| Formula | Space group | Case | Method | Remark | Result | observed |
|---|---|---|---|---|---|---|
| Sc2MgGeO6 | P-6m2, No. 187 | - | optPBE-vdW | - | harmonic mean of the directional hole effective masses 1.306 mₑ | - |
| NiCuIr4W2 | P4/nmm, No. 129 | +1.5% biaxial strain in the (001) plane | DFT (r2SCAN) | - | density of electronic states g(E) within roughly 0.4 eV on either side of the Fermi level 0.611 states/eV per atom; elastic strain energy 6.956 meV atom⁻¹; direction-averaged in-plane stress σ_ip (positive for tension) 5.480 GPa | - |
| Ga2B3NAs4 | R3m, No. 160 | - | DFT (PBEsol) | - | V/N 15.5 Å3/atom | - |
| Mn2NiCo | P-6m2, No. 187 | - | PBEsol+DMFT | - | highest long-lived on-site d-electron moment in the paramagnetic (PM) phase 1.383 μ_B; maximum equal-time d-shell moment 2.437 μ_B; mass enhancement m*/m 1.904 | - |
| C18H12N4 | P-1, No. 2 | at 0.5 GPa | r²SCAN+D3(BJ) | - | maximum first-shell C–neighbour separation r_max 1.440 Å; volume change -4.035 % | - |
| Co3Cr | Pmmn, No. 59 | - | DFT (r2SCAN) | doubtful | lowest zone-center optical phonon frequency (negative if imaginary) 139.2 cm⁻¹ | - |
| fcc Ar | Fm-3m | - | r²SCAN+D3(BJ)-ATM+SOC | - | V/N 37.3 Å3/atom | - |
| PdGe | P63/mmc, No. 194 | - | optB88-vdW | - | density of electronic states g(E) within roughly 0.2 eV on either side of the Fermi level 0.428 states/eV per atom; avg. Fermi velocity v_F 8.007 10⁵ m/s; polycrystalline shear modulus in the Voigt-Reuss-Hill approximation 24.66 GPa; VRH-averaged elastic modulus E 68.88 GPa; energy per atom referenced to the Pnma structure 71.40 meV atom⁻¹; VRH Poisson's ratio 0.397 | - |
| Cu4ScGd | P21/m, No. 11 | - | DFT (r2SCAN) | - | density of electronic states g(E) within roughly 0.4 eV on either side of the Fermi level 0.629 states/eV per atom; degree of spin polarisation around E_F 2.16 %; largest local magnetic moment (spin contribution) 6.895 μ_B | - |
| AgCu3 | Pmmn, No. 59 | - | DFT (PBEsol) | - | Debye characteristic temperature from elastic data 290.8 K | - |
| zinc-blende AlN | - | - | MGGAC | - | effective mass of electrons 0.38 mₑ | - |
| TiSe | P-6m2 | - | DFT-LDA | - | density of electronic states g(E) within roughly 0.2 eV on either side of the Fermi level 0.206 states/eV per atom; avg. Fermi velocity v_F 2.316 10⁵ m/s | - |
| SnBa3Te4 | Pmm2, No. 25 | - | SevenNet-0 (machine-learned potential) | - | V/N 42.1 Å3/atom | - |
| Mn2SeTe | P3m1 | on the lattice of Cd2SeTe | optB88-vdW | - | largest local magnetic moment (spin contribution) 4.426 μ_B | - |
| Co3Hf3GeSi2 | P-6, No. 174 | - | PET-OMat-S (machine-learned potential) | - | bulk elastic modulus 173 GPa | - |
| Co2Ru3 | I4/mmm, No. 139 | +2.4% uniaxial strain along [001] | DFT-LDA | - | elastic strain energy 6.499 meV atom⁻¹; uniaxial stress σ (positive in tension) 7.377 GPa | - |
| Ba3SiF2 | Immm, No. 71 | - | DFT (PBEsol) | - | V/N 27.0 Å3/atom | - |
| KPrS2 | R-3m | +0.8% biaxial strain in the (0001) plane | DFT (PBEsol) | doubtful: the cells may be in different spin or electronic states, so their differences needn't come from the stated change | density of electronic states g(E) within roughly 0.2 eV on either side of the Fermi level 1.576 states/eV per atom; avg. Fermi velocity v_F 0.472 10⁵ m/s; elastic strain energy -10.09 meV atom⁻¹; direction-averaged in-plane stress σ_ip (positive for tension) 0.295 GPa | - |
| delta′-Ti2N | - | +1.5% biaxial strain in the (110) plane | DFT (r2SCAN) | - | length of lattice vector a 4.141 Å; cell length c 8.997 Å; theoretical density 4.725 g/cm3; average nearest-neighbor distance 2.068 Å; minimum first-shell distance around Ti 2.068 Å; maximum first-shell Ti–neighbour separation r_max 2.079 Å | unstrained Ti2N (P42/mnm): density 4.91 g/cm³ (X-ray density); unstrained Ti2N (δ', I41/amd): a = 4.14, c = 8.805 Å (298 K, nominal composition, outside single-phase range) |
| PbInZn4Si2As8 | Amm2, No. 38 | +2% uniaxial strain along [010], other dimensions held | DFT (r2SCAN) | - | average nearest-neighbor distance 2.438 Å; minimum first-shell distance around In 2.646 Å; maximum first-shell In–neighbour separation r_max 2.664 Å | - |
| C22H14N2 | P21/c | at 1.5 GPa | r²SCAN+D3(BJ) | - | theoretical minimum direct energy gap 2.176 eV | - |
| C4H6O2 | Fdd2, No. 43 | at 4 GPa | DFT (r2SCAN) | doubtful | harmonic mean of the directional hole effective masses 3.494 mₑ | - |
| CrGeO3 | Pmma, No. 51 | no spin | MS-PBEl | doubtful: it includes the strain energy of another functional's geometry | energy relative to the FM-initialized state 1609 meV per Cr atom | - |
| GaRe2Ta | P4/mmm, No. 123 | - | PET-OMat-S (machine-learned potential) | without LO-TO splitting | maximum zone-center phonon frequency (no LO-TO splitting) 211 cm⁻¹ | - |
| AlGa6La | P4/mmm, No. 123 | +3% uniaxial strain along [110] | DFT (PBEsol) | doubtful | elastic strain energy -0.395 meV atom⁻¹ | - |
| Al3Cr4 | I4/mmm, No. 139 | - | DFT (r2SCAN) | doubtful | total magnetic moment per atom 0.15 μ_B/atom | - |
| AlAu6La2 | P-3m1, No. 164 | -1.6% uniaxial strain along [0001] | DFT (PBEsol) | - | V/N 20.9 Å3/atom | - |
| Cs4CdIn2Cl12 | R-3m | - | hybrid DFT (HSE06) | - | theoretical minimum direct energy gap 3.210 eV | - |
| ZnCd7S7Se | R3m, No. 160 | - | SevenNet-l3i5 (machine-learned potential) | - | V/N 25.9 Å3/atom | - |
| Cr3Mo5 | Cmmm, No. 65 | - | MACE-MPA-0 (machine-learned potential) | - | polycrystalline shear modulus in the Voigt-Reuss-Hill approximation 114.3 GPa; VRH-averaged elastic modulus E 306.3 GPa; VRH Poisson's ratio 0.340; isotropic aggregate V_P 7.136 km s⁻¹; polycrystalline shear wave velocity 3.511 km s⁻¹; Debye characteristic temperature from elastic data 484.3 K | - |
| AuPd3Fe2 | P4/mmm, No. 123 | spins alternating (110) planes | DFT (PBEsol) | - | density of electronic states g(E) within roughly 0.4 eV on either side of the Fermi level 1.315 states/eV per atom; largest local magnetic moment (spin contribution) 2.939 μ_B; E − E_FM (reference started ferromagnetic) 188.7 meV per Fe atom | - |
| MgGaInO4 | R3m, No. 160 | +1.6% biaxial strain in the (0001) plane | DFT (PBEsol) | - | elastic strain energy 4.712 meV atom⁻¹; direction-averaged in-plane stress σ_ip (positive for tension) 4.122 GPa | - |